A La_Ba center in BaSrHfTiO6 in F-43m (1 out of 4) was studied in DFT-PBE (remark: doubtful), where its total spin magnetic moment of the cell equals 0.169 μ_B and its maximum atom-resolved spin moment equals 0.025 μ_B.